Computed values

formula & space group & case & experiment & theory & remark & result \\
\hline
Ga2Ag2STe3 & C2, monoclinic & neutral vacancy on the silver sublattice, pure-element reservoirs, 32-atom supercell & - & DFT-PBEsol & - & formation energy 0.58 eV \\
ZnCoHf4 & P4/mmm, tetragonal & - & - & DFT-PBEsol & - & bulk modulus B 131 GPa \\
SnRbCl2I & P-1, triclinic & (110) slab, thickness t = 13.8 Å & - & hybrid DFT (HSE06) & - & calculated lowest direct bandgap 3.707 eV \\
Pb3SeTe2 & Immm & Cl substituting for Te, 25% Cl & - & WC & - & calculated largest Eg near the Fermi energy 0.228 eV; calculated electronic gap between occupied and empty levels 0.000 eV \\
stannite SnHgCu2Se4 & - & iron atom occupying a tin lattice site, 1 out of 4 & - & DFT (r2SCAN) & - & total magnetic moment per cell 4 Bohr magnetons; largest local spin magnetic moment μ_spin 3.563 Bohr magnetons \\
PtPdF5 & C2/c & - & - & DFT (r2SCAN) & doubtful: a missing or small moment may come from starting with too little spin, or none & N(E) within ~0.4 eV of EF 0.407 states/eV per atom \\
Lu2SeS & P4/mmm & - & - & hybrid DFT (HSE06) & - & atomic volume 20.8 Å³/atom \\
AlGa5PSb5 & P1, triclinic & neutral aluminum antisite on the antimony site (site 3 of 5), 24-site supercell & - & DFT (r2SCAN) & - & average outward displacement of the defect's nearest neighbors -0.110 Å; max. displacement of host atoms 0.151 Å \\
VCoNi & Imm2 & - & - & DFT (r2SCAN) & - & density 8.416 g cm⁻³; average distance from each atom to its closest neighbor 2.449 Å; average distance between Ni and its 12 nearest neighbours 2.514 Å; average distance between Co and its 12 nearest neighbours 2.504 Å \\
HfFeMnSi2 & I-4m2, tetragonal & - & - & PBEsol+DMFT & - & largest persistent d-electron local moment in the paramagnet 2.006 Bohr magnetons; largest instantaneous d-shell moment m_inst 2.561 Bohr magnetons \\
W6Ta & I4/mmm, tetragonal & (101) slab, thickness t = 9.4 Å & - & r2SCAN-L & doubtful: it includes the strain energy of another functional's geometry & surface energy per unit area 4.01 J m⁻² \\
Zn4PdPt3Ca2 & P-4m2, tetragonal & - & - & hybrid DFT (HSE06) & - & N(E) within ~0.4 eV of EF 0.260 states/eV per atom \\
CuDyOSe & P4/nmm, tetragonal & - & - & DFT-PBEsol & not the ground state & N(E) within ~0.2 eV of EF 2.082 states/eV per atom; spin polarisation near the Fermi level -98.12 %; largest local spin magnetic moment μ_spin 4.762 Bohr magnetons \\
AgLa3Mg2 & P4/mmm, tetragonal & copper atom occupying a silver lattice site, 1 out of 4 & - & WC & doubtful: it includes the strain energy of another functional's geometry & energy of substitution 0.51 eV \\
Ni5MgAsP & C2/c, monoclinic & - & - & hybrid DFT (HSE06) & - & atomic volume 12.6 Å³/atom \\
Co3Fe & I4/mmm, tetragonal & - & - & DFT-PBEsol & without LO-TO splitting & highest optical phonon frequency at Γ 313 1/cm \\
MnY2S4 & Fd-3m, cubic & - & - & PET-OMat-S (machine-learned potential) & - & enthalpy of formation -1.67 eV atom⁻¹ \\
ZnAl2O4 spinel & Fd-3m & As substituting for Zn, 1 in 4 & - & DFT-PBEsol & - & total magnetic moment per cell 1 Bohr magnetons; largest local spin magnetic moment μ_spin 0.267 Bohr magnetons \\
Au & Im-3m & (311) surface, 3.4 Å film & Au (phase not stated): work function 5.1 eV (measured in UHV) & HISS & - & work function Φ 5.16 eV \\
Heusler Co2MnSi & Fm-3m, cubic & lithium atom occupying a cobalt lattice site, 1 out of 16 & - & HSE12s & - & N(E) within ~0.4 eV of EF 0.421 states/eV per atom; spin polarisation near the Fermi level -41.38 %; total magnetic moment per cell 49.13 Bohr magnetons; largest local spin magnetic moment μ_spin 3.812 Bohr magnetons \\
FeVF6 & R-3, rhombohedral & - & - & DFT (r2SCAN) & - & lattice parameter a 5.090 Å; lattice parameter c 13.43 Å \\
MgHg3SeTe3 & R3m & (11-20) surface, 9.1 Å film & - & DFT (r2SCAN) & - & surface energy per unit area 0.18 J m⁻² \\
RhPt2 & I4/mmm & Ni substituting for Rh, 1 in 9 & - & DFT-PBEsol & - & lattice parameter a 2.730 Å; lattice parameter c 11.62 Å; average bond length at the dopant site (12 nearest neighbors) 2.693 Å; atomic volume change ΔΩ/Ω0 -0.621 % \\
Ir3Ca5O12 & P-62m, hexagonal & - & - & DFT (r2SCAN) & - & N(E) within ~0.4 eV of EF 0.516 states/eV per atom \\